amorphous indium-zinc oxide (1:3 In:Zn), O atom (bonded to 4 In; 2.75 Å from the defect) at an O vacancy (charge +2; the missing O was bonded to 2 In and 2 Zn; nearest metals Zn at 2.3 Å, Zn at 2.4 Å, In at 2.5 Å, In at 2.6 Å and Zn at 2.9 Å) by HSE06 on r²SCAN geometries (remark: such values missed their lab check; a learned potential made the glass) → ¹⁷O quadrupole coupling C_Q (eQV_zz/h) 2.60 MHz
CuAu-I ordered GaInAs2 (P-4m2, no. 115), Rh dopant on a Ga site, M_tot = 1 μ_B at q = +1, M_tot = 2 μ_B at q = 0 by DD-r²SCAN (remark: the spin is unsure; such barriers missed their lab check, and real ones can be far lower) → E_b,n (classical, CC diagram, q = +1 before capture) 0.11 eV, electron capture barrier from Marcus theory (initial charge state +1) 0.13 eV, Marcus-theory energy barrier to hole capture, initial charge 0 0.05 eV
amorphous In-Ga-Zn oxide (In:Ga:Zn = 1:2:1), O atom (bonded to 2 In, 1 Ga and 1 Zn; 3.46 Å from the defect) at an O vacancy (charge 0; the missing O was bonded to 1 In, 1 Ga and 1 Zn; nearest metals Ga at 1.7 Å, Zn at 1.7 Å, In at 2.9 Å, Ga at 3.1 Å and Ga at 3.2 Å) by LAK on r²SCAN geometries (remark: such values missed their lab check; a learned potential made the glass; includes a lasting rearrangement of the glass) → ¹⁷O quadrupole coupling C_Q (eQV_zz/h) 4.58 MHz
CH3CO adsorbed on the Ir (100) facet by rev-vdW-DF2 → shortest adsorbate-to-substrate C–Ir bond distance 2.10 Å, shortest adsorbate-to-substrate O–Ir bond distance 2.13 Å, carbon–hydrogen bond length in the adsorbate 1.10 Å, C–C bond distance in the adsorbate 1.50 Å, carbon–oxygen bond length in the adsorbate 1.41 Å
wurtzite GaN, complex of a Be dopant on a Ga site and a Sc dopant on a Ga site, M_tot = 1 μ_B at q = 0, M_tot = 0 μ_B at q = -1 by r²SCAN (remark: one charge would lose its carrier to a band; such energies were too low in their lab check) → E_em for electron capture at q = 0 (vertical, if radiative) 1.42 eV, E_abs for hole photoemission to the valence band from q = 0 (vertical) 0.95 eV
decomposition of surface-bound SiH2Cl2 to surface-bound SiH2Cl and Cl on Si-terminated CoSi2(111) bearing an EtCp precoverage of 3.4 per nm², lateral cell area: 1.49 nm² by harmonic transition-state theory on RPBE//rev-vdW-DF2 (remark: the layer has a lower arrangement that the search missed; only an estimate, as no saddle converged) → log10(s_r) at 300 °C, with s_r the reactive sticking coefficient without blocking by the layer -28.1
a-InGaZnO (In:Ga:Zn = 1:3:6), Zn atom (bonded to 4 O; 3.63 Å from the defect) at an O vacancy holding one H (charge +1; as H on metal; the missing O was bonded to 4 Zn; nearest metals Zn at 1.8 Å, Zn at 2.1 Å, Zn at 2.7 Å, Zn at 2.8 Å and Ga at 3.5 Å) by HSE06 on r²SCAN geometries (remark: such values missed their lab check; a learned potential made the glass) → nuclear quadrupole coupling constant C_Q of ⁶⁷Zn 28.1 MHz
gaseous AuCl(PH3), name: chloro(phosphine)gold by binary-encounter-Bethe (BEB) theory on G0W0 levels//ωB97X-D3(BJ) (remark: not checked against measurements) → electron-impact ionization rate constant (Maxwellian EEDF, T_e = 2 eV) 5.2e-16 m³/s, electron-impact ionization rate constant (Maxwellian EEDF, T_e = 3 eV) 4e-15 m³/s, electron-impact ionization rate constant (Maxwellian EEDF, T_e = 5 eV) 2.4e-14 m³/s, electron-impact ionization rate constant (Maxwellian EEDF, T_e = 10 eV) 1.2e-13 m³/s
a-InGaZnO4 (low density, 5.24 g/cc), O atom (neighbours Ga at 1.83 Å (which has 2 O), Zn at 1.87 Å (3 O), Zn at 1.98 Å (4 O); 2.76 Å from the defect) at an O vacancy holding one H (charge 0; as H on metal; the missing O was bonded to 2 Ga and 1 Zn; nearest metals Ga at 2.1 Å, Ga at 2.5 Å, Zn at 2.7 Å, Ga at 3.4 Å and In at 3.4 Å) by r²SCAN (remark: a learned potential made the glass; this form is never the stable one in HSE06) → site-projected s spin magnetisation (PAW sphere) 0.008 electrons, p component of the local spin magnetization in the PAW sphere 0.087 electrons
gaseous TaF4(SMe), name: tetrafluoro(methanethiolato)tantalum by G0W0@ωB97X-D3(BJ)//ωB97X-D3(BJ) (remark: not checked against measurements) → binding energy of the occupied level numbered 7 from the HOMO, degenerate sets counted once 15.5 eV, binding energy of the occupied level numbered 8 from the HOMO, degenerate sets counted once 15.6 eV, binding energy of the occupied level numbered 9 from the HOMO, degenerate sets counted once 15.8 eV, binding energy of the occupied level numbered 10 from the HOMO, degenerate sets counted once 16.0 eV, binding energy of the occupied level numbered 11 from the HOMO, degenerate sets counted once 16.1 eV, binding energy of the occupied level numbered 12 from the HOMO, degenerate sets counted once 16.7 eV
zinc-blende GaSb (F-43m), Sn on Sb's site, charge -1, no free-carrier scattering, 1e20 defects/cm³ by PBEsol (partly with r²SCAN force constants) + T-matrix and Boltzmann transport (remark: the same calculation in r2SCAN missed its lab check on dopants that give free carriers; the defect's scattering is probably a little low; the host's gap nearly or wholly closes in this functional) → phonon heat conductivity at a temperature of 200 K 40.6 W/mK, phonon heat conductivity at a temperature of 400 K 18.6 W/mK, phonon heat conductivity at a temperature of 600 K 11.2 W/mK
3-atom Sb cluster on Ru(0001) covered by a full monolayer of H in fcc hollow sites, most stable three-dimensional or standing geometry by r²SCAN+rVV10 → minimum Sb-Sb interatomic distance in the cluster 2.76 Å, d_min to surface Ru 2.63 Å, cluster charge by Bader (QTAIM) partitioning 0.50 e, total Hirshfeld spin moment of the cluster 0.0 μB, binding energy of the cluster to the surface, relative to the free cluster in the same frozen geometry (positive if bound) 2.96 eV
an N dangling bond (backed by two Si and one Al) with Se in place of the N near the interface of Si3N4 on the polar faces of Al0.25Ga0.75N, 1.1 Å into the amorphous Si3N4 from interface 1, the metal face, (0001), of Al0.25Ga0.75N against Si3N4 by HISS (remark: one site in one model; a metastable level in HSE06; the carrier is trapped on other atoms nearby; the same calculation in HSE06 missed its lab check) → energy of the +1/0 transition level relative to the valence-band edge of Al0.25Ga0.75N 1.19 eV
[HfF3(H2O)5]+ + F- = [HfF4(H2O)4] + H2O (aqueous) by ωB97M-V/SMD//B3LYP-D4 with 12 explicit outer waters plus a DLPNO-CCSD(T) correction found without them (remark: the same calculation in ωB97M-V/SMD missed its lab check; the method's mean absolute error on like measurements is 2.3 log units) → log10 of the association constant at 25 °C 5.6
product complex for the gas-phase abstraction reaction YCl3 + SiCl3 → YCl2 + SiCl4, spin-1/2 state by r²SCAN-D4//ωB97X-D3(BJ) (remark: not checked against measurements) → enthalpy at 298 K with respect to the infinitely separated reactants -65.8 kJ mol⁻¹
Ir in place of one Rh atom in the top plane of the Rh(100) surface by BEEF-vdW on rescaled rev-vdW-DF2 geometries (remark: the same calculation in rev-vdW-DF2 missed its lab check on pure metals) → E_f(Ir_Rh) with respect to solid Ir and Rh 0.24 eV, energy of the impurity at this site relative to the same kind of site 3.7 Å deep (negative means more stable here) 0.28 eV
gas-phase ion-pair formation e⁻ + MnEt(CO)4 → MnEt(CO)3⁻ + CO⁺ + e⁻ by B2GP-PLYP-D3(BJ)//ωB97X-D3(BJ) (remark: not checked against measurements; the double hybrid and the other functionals disagree; spin-contaminated) → 0 K thermochemical threshold energy 15.18 eV
Si at a symmetric tilt GB (Σ11, GB plane (113), rotation axis [1-10]) in W (bcc), W-site substitution, solute areal density 1.0 nm⁻² by LAK + Landauer transport (remark: the same calculation in r2SCAN missed its lab check on pure metals' clean boundaries; may not be converged) → solute-induced increase in specific grain boundary resistance 0.020 fΩ m², specific resistance 1.49 fΩ m², R̄ 52.9 %, Landauer conductance per unit area 0.3543 ×10¹⁵ S/m²
α-cristobalite SiO2(101) with 4.9 single silanols per nm², band of the O-H stretch of OH bonded to Hf (the highest in wavenumber of 3 such; one mode per cell) at the reacting site before the step Hf-O-H* + Ti(OMe)4 → Hf-O-Ti(OMe)3* + MeOH (earlier: HfCl4 binds at O-H and loses Cl as HCl, then H2O replaces the grafted group's Cl with OH, releasing HCl (three times)), 1.6 nm² cell by rev-vdW-DF2 (remark: not checked against measurements) → infrared intensity I_⊥ (per cell, field perpendicular to the surface plane) 100 km/mol
Al(CH3CH(CH3)O)(CH3)(NH2)(g) + NH3(g) → Al(CH3CH(CH3)O)(NH2)2(g) + CH4(g) by transition-state theory with Eckart tunneling on PW6B95-D3(BJ)//ωB97X-D3(BJ) (remark: the same calculation in ωB97M-V missed its lab check on rates) → log10 of the high-pressure-limit rate constant (cm³ molecule⁻¹ s⁻¹) at 100 °C -18.8, log10 of the high-pressure-limit rate constant (cm³ molecule⁻¹ s⁻¹) at 200 °C -17.8, log10 of the high-pressure-limit rate constant (cm³ molecule⁻¹ s⁻¹) at 300 °C -17.0, log10 of the high-pressure-limit rate constant (cm³ molecule⁻¹ s⁻¹) at 400 °C -16.4
cubic In2O3, complex of an Al dopant on an In site and a N dopant on an O site, q = +2, S = 1/2, 6-fold coordinated In site with a mean O–In distance of 2.19 Å, approximate C1 symmetry by HSE06 → integrated spin density summed over all Al sites 0.00 electrons, integrated spin density summed over all In sites 0.02 electrons, integrated spin density summed over all N sites 0.71 electrons, integrated spin density summed over all O sites 0.26 electrons
gaseous MoClI4 by ωB97M-V//ωB97X-D3(BJ) → ground-state spin multiplicity 2
wurtzite AlN, complex of a Hf dopant on an Al site and a Sc dopant on an Al site, charge -1, spin 1, about Cs symmetry, nucleus: Al with 4 N at 1.87 to 1.92 Å, 4.63 Å from the atom with the most spin by HSE06 (remark: the isotropic part lacks core polarization) → a_iso(²⁷Al) 6.43 MHz, ²⁷Al dipolar hyperfine coupling b (A_∥ = a_iso + 2b) 0.37 MHz
AlI2_ads + CuCl_ads → AlClI2_ads + Cu_ads on mixed Al/Cu-terminated η2-CuAl(001) (b < c < a) by rev-vdW-DF2 (remark: this method missed its lab check) → reaction barrier referenced to the separately adsorbed reactants 0.37 eV
Ta2N (P-31m), interstitial Sb by PBEsol on r²SCAN geometries (remark: not checked against measurements) → solution energy of Sb relative to bulk Sb 8.91 eV
CaMgSi2O6 (amorphous), one Ar atom, at one cell's bottleneck, in a ring of 1 Ca, 2 Mg, 3 Si and 6 O atoms, centred 1.12 Å from the nearest atom of the undisturbed glass, closest contact Ar to O 2.60 Å by rev-vdW-DF2 on r²SCAN+rVV10 geometries (remark: not checked against measurements; a learned potential made the glass; bonds of the glass change) → percolation barrier for permeation through the glass, measured from the free gas 2.18 eV, overall diffusion barrier along the optimal minimum-energy path (MEP) through the glass, referenced to the lowest-energy site 1.40 eV
hydroxylated hexagonal La2O3(0001), with 10.0 OH per nm², C atom (in C2H5Al; bonded to 3 H and C) of the adsorbed product of the step O-H* + O-AlEt2* → (O)2AlEt* + C2H6 (earlier: AlEt3 monomer binds at O-H and loses Et as C2H6), coverage 0.83 per nm² by HSE06 ΔSCF on r²SCAN+rVV10 geometries (remark: its lab check passed, but had no case like this; one of several forms of this termination; the surface is metastable, as it has a lower form; the product may have lower forms; a little less sure, as it converged slowly) → binding energy E_b of the carbon 1s level with respect to the vacuum level of the surface without adsorbates (calibrated to one measured line) 288.65 eV
monoclinic HfO2, complex of a Ti dopant on a Hf site and H at an interstitial site, net spin moment: 0 μB for charge -1, 1 μB for charge -2, metastable defect configuration for charge -1 by DD-r²SCAN (remark: one charge is never the lowest (negative U); the pair isn't bound at some charges; such barriers missed their lab check, and real ones can be far lower) → E_b,n (classical, CC diagram, q = -1 before capture) 0.33 eV, electron capture barrier from Marcus theory (initial charge state -1) 0.36 eV
adsorbate-free Ta (110) facet, Al atom (in C2H5Al; bonded to 2 C, and to 3 Ta of the surface) of reacted AlMe2Cl (split into C2H5Al (on Ta), H (on Ta) and Cl (on Ta)), areal coverage of 0.81 per square nanometer by r²SCAN on r²SCAN+rVV10 geometries (remark: other products may be lower) → atoms-in-molecules (AIM) charge on Al in the ground state 1.21 e, final-state partial charge on Al from Bader analysis, including the charge of the core hole 0.56 e, number of electrons gained by the adsorbate on core-hole formation from Bader analysis, which overestimates the charge transfer 1.33
amorphous In-Ga oxide (In:Ga = 1:5), 12 non-hydroxyl O atoms (those within 4 Å of the defect) at interstitial H (charge -1; as a hydroxyl; nearest metals Ga at 2.6 Å, Ga at 2.7 Å, Ga at 2.8 Å, Ga at 2.9 Å and Ga at 3.0 Å) by r²SCAN (remark: not checked against measurements; a learned potential made the glass; metals trap two of the electrons, and in HSE06 such forms are almost never as stable as charge +1; includes a lasting rearrangement of the glass; without the cell's charged background, about 0.2 eV higher per unit of positive charge) → initial-state ⟨E_B(defect) − E_B(no defect)⟩ for the O 1s level of the same atoms 0.00 eV
the reaction Al(N(CH3)2)3* + ZrI4* → Al(N(CH3)2)3I* + ZrI3* on Al-terminated D023-ZrAl3(110) by harmonic transition-state theory on RPBE//rev-vdW-DF2 (remark: a lower path, on which other bonds change too, may exist) → lg(k_f/s⁻¹) at 200 °C, site-normalised, unit coverages -3.4, lg(k_f/s⁻¹) at 300 °C, site-normalised, unit coverages -0.6, lg(k_f/s⁻¹) at 400 °C, site-normalised, unit coverages 1.4, base-10 logarithm of the per-site reverse rate constant in s⁻¹ at 300 °C and unit coverages 2.9
AlOs (Pm-3m, no. 221), vacancy-mediated migration of vanadium, substitutional on the Al site, paired with V_Al by RPBE on r²SCAN geometries (remark: not checked against measurements; a lower, disordered structure isn't counted; activation energies built on it missed their lab check) → barrier to long-range 3D migration 4.34 eV, highest saddle-point energy for solute jumps, relative to the most stable solute–vacancy pair 4.34 eV